Calculations on a Zn atom (neighbours O at 1.88, 1.91 and 1.94 Å; H at 1.73 Å; nearest metal Ga at 2.85 Å; 1.73 Å from the defect) at interstitial H (charge 0; as H on metal; nearest metals Zn at 1.7 Å, Zn at 2.0 Å, Ga at 2.6 Å, Ga at 3.3 Å and In at 3.3 Å) in amorphous In-Ga-Zn-O (In:Ga:Zn = 1:1:2) with LAK on r2SCAN geometries (remark: a learned potential made the glass; the structure isn't a minimum in HSE06; this form is never the stable one in HSE06) yield a s-like net spin within the atom's PAW radius of -0.011 electrons, a p-orbital spin population in the atom's PAW sphere of 0.012 electrons and a d-projected spin population within the atomic PAW sphere of 0.055 electrons.

Calculations on a Ga atom (neighbours O at 1.81, 1.83, 1.88 and 1.92 Å; nearest metal Zn at 3.16 Å; 4.95 Å from the defect) at an O vacancy (charge +1; the missing O was bonded to 1 Ga and 3 Zn; nearest metals Zn at 1.4 Å, Zn at 2.1 Å, Zn at 2.2 Å, Ga at 2.3 Å and Zn at 3.4 Å) in amorphous gallium zinc oxide with an atomic Ga:Zn ratio of 1:5 with HSE06 on r2SCAN geometries (remark: a learned potential made the glass; this form is never the stable one in HSE06) yield a s-like net spin within the atom's PAW radius of 0.002 electrons, a p-orbital spin population in the atom's PAW sphere of 0.003 electrons and a d-projected spin population within the atomic PAW sphere of 0.001 electrons.

With LAK on r2SCAN geometries, we obtain for an In atom (neighbours O at 2.07, 2.10, 2.12, 2.25 and 2.29 Å; nearest metal Ga at 2.92 Å; 3.22 Å from the defect) at interstitial H (charge 0; as H on metal; nearest metals In at 2.3 Å, Ga at 3.1 Å, In at 3.1 Å, Zn at 3.2 Å and In at 3.2 Å) in low-density amorphous InGaZnO4 (5.24 g/cm³) (remark: a learned potential made the glass; this form is never the stable one in HSE06) a s-like net spin within the atom's PAW radius of -0.001 electrons, a p-orbital spin population in the atom's PAW sphere of -0.001 electrons and a d-projected spin population within the atomic PAW sphere of 0.000 electrons.

With LAK on r2SCAN geometries, we obtain for a Zn atom (neighbours O at 1.92, 1.99 and 2.06 Å; nearest metal Zn at 2.99 Å; 1.9 Å from the defect) at an O vacancy (charge +1; the missing O was bonded to 4 Zn; nearest metals Zn at 1.8 Å, Zn at 1.9 Å, Zn at 2.0 Å, Zn at 2.5 Å and Zn at 3.2 Å) in amorphous indium zinc oxide with an atomic In:Zn ratio of 1:5 (remark: a learned potential made the glass; this form is never the stable one in HSE06) a s-like net spin within the atom's PAW radius of 0.026 electrons, a p-orbital spin population in the atom's PAW sphere of 0.035 electrons and a d-projected spin population within the atomic PAW sphere of 0.011 electrons.

With HSE06 on r2SCAN geometries, we obtain for a Zn atom (neighbours O at 1.87, 1.93, 1.96 and 1.99 Å; nearest metal In at 3.05 Å; 3.72 Å from the defect) at interstitial H (charge 0; as H on metal; nearest metals Zn at 1.7 Å, In at 2.1 Å, Zn at 2.6 Å, In at 2.8 Å and In at 3.0 Å) in amorphous In-Ga-Zn-O (In:Ga:Zn = 2:1:1) (remark: a learned potential made the glass; the structure isn't a minimum in HSE06; this form is never the stable one in HSE06) a s-like net spin within the atom's PAW radius of -0.001 electrons, a p-orbital spin population in the atom's PAW sphere of 0.000 electrons and a d-projected spin population within the atomic PAW sphere of 0.006 electrons.

Calculations on an H atom (neighbours Zn at 1.66 Å (which has 3 O), Zn at 1.68 Å (3 O); nearest O at 2.45 and 2.49 Å) at an O vacancy holding one H (charge 0; as H on metal; the missing O was bonded to 1 Ga and 3 Zn; nearest metals Zn at 2.0 Å, Zn at 2.0 Å, Ga at 2.0 Å, Zn at 2.1 Å and Zn at 3.6 Å) in amorphous gallium zinc oxide with an atomic Ga:Zn ratio of 1:1 with DFT-r2SCAN (remark: a learned potential made the glass; this form is never the stable one in HSE06) yield a s-like net spin within the atom's PAW radius of 0.001 electrons.

With HSE06 on r2SCAN geometries, we obtain for an O atom (neighbours Ga at 1.94 Å (which has 5 O), Zn at 2.02 Å (4 O), Ga at 2.03 Å (4 O), In at 2.31 Å (4 O); 1.83 Å from the defect) at an O vacancy holding one H (charge 0; as H on metal; the missing O was bonded to 1 In and 2 Ga; nearest metals In at 1.5 Å, Ga at 1.8 Å, Zn at 2.3 Å, Ga at 2.8 Å and Zn at 3.7 Å) in amorphous In-Ga-Zn-O (In:Ga:Zn = 1:2:1) (remark: a learned potential made the glass; this form is never the stable one in HSE06) a s-like net spin within the atom's PAW radius of 0.005 electrons and a p-orbital spin population in the atom's PAW sphere of 0.070 electrons.

With HSE06 on r2SCAN geometries, we obtain for a Ga atom (neighbours O at 1.88, 1.90, 1.92 and 2.29 Å; nearest metal Ga at 2.63 Å; 2.8 Å from the defect) with the most spin in its sphere at an O vacancy holding one H (charge 0; as H on metal; the missing O was bonded to 3 Ga; nearest metals Ga at 1.7 Å, Ga at 1.9 Å, Ga at 2.1 Å, Ga at 2.8 Å and Ga at 3.1 Å) in Ga2O3 in the amorphous state (remark: a learned potential made the glass; this form is never the stable one in HSE06) a s-like net spin within the atom's PAW radius of 0.127 electrons, a p-orbital spin population in the atom's PAW sphere of 0.080 electrons and a d-projected spin population within the atomic PAW sphere of 0.014 electrons.

Calculations on an O atom (neighbours Ga at 1.84 Å (which has 3 O), Zn at 2.15 Å (4 O), In at 2.40 Å (6 O), In at 2.44 Å (6 O); 2.35 Å from the defect) at an O vacancy (charge +1; the missing O was bonded to 1 In and 3 Ga; nearest metals Ga at 1.6 Å, Ga at 1.8 Å, Ga at 2.3 Å, In at 2.4 Å and Ga at 3.2 Å) in amorphous In-Ga-Zn-O (In:Ga:Zn = 1:3:2) with LAK on r2SCAN geometries (remark: a learned potential made the glass; this form is never the stable one in HSE06) yield a s-like net spin within the atom's PAW radius of 0.006 electrons and a p-orbital spin population in the atom's PAW sphere of 0.085 electrons.

Calculations on a Ga atom (neighbours O at 1.84, 1.85, 1.88 and 1.94 Å; nearest metal Ga at 2.69 Å; 4.61 Å from the defect) at an O vacancy (charge +1; the missing O was bonded to 3 Ga; nearest metals Ga at 2.0 Å, Ga at 2.4 Å, Ga at 2.5 Å, Ga at 3.1 Å and Zn at 3.5 Å) in amorphous gallium zinc oxide with an atomic Ga:Zn ratio of 5:1 with DFT-r2SCAN (remark: a learned potential made the glass; this form is never the stable one in HSE06) yield a s-like net spin within the atom's PAW radius of 0.004 electrons, a p-orbital spin population in the atom's PAW sphere of 0.002 electrons and a d-projected spin population within the atomic PAW sphere of 0.001 electrons.

Calculations on a Zn atom (neighbours O at 1.89, 1.96 and 1.97 Å; nearest metal Zn at 2.58 Å; 1.96 Å from the defect) at an O vacancy holding one H (charge 0; as H on metal; the missing O was bonded to 4 Zn; nearest metals Zn at 2.0 Å, Zn at 2.0 Å, Zn at 2.0 Å, Zn at 2.2 Å and Zn at 3.2 Å) in amorphous In-Ga-Zn oxide (In:Ga:Zn = 1:3:6) with LAK on r2SCAN geometries (remark: a learned potential made the glass; it may ionize in a larger cell; this form is never the stable one in HSE06) yield a s-like net spin within the atom's PAW radius of 0.062 electrons, a p-orbital spin population in the atom's PAW sphere of 0.058 electrons and a d-projected spin population within the atomic PAW sphere of 0.008 electrons.

Calculations on an H atom (neighbours In at 1.91 Å (which has 5 O), Ga at 1.95 Å (4 O); nearest O at 1.99 and 2.27 Å) at interstitial H (charge 0; as H on metal; nearest metals In at 1.9 Å, Ga at 2.0 Å, Zn at 2.4 Å, In at 3.5 Å and Zn at 3.6 Å) in amorphous In-Ga-Zn-O (In:Ga:Zn = 3:1:1) with HSE06 on r2SCAN geometries (remark: a learned potential made the glass; the structure isn't a minimum in HSE06; this form is never the stable one in HSE06) yield a s-like net spin within the atom's PAW radius of 0.177 electrons.